Calculations on Mg8NiGa2 (space group C2/m) with DFT (r2SCAN) yield a C11 of 90.2 GPa, a C12 of 23.8 GPa, a C13 of 28.1 GPa, a C22 of 102 GPa, a C23 of 39.0 GPa and a C33 of 87.0 GPa.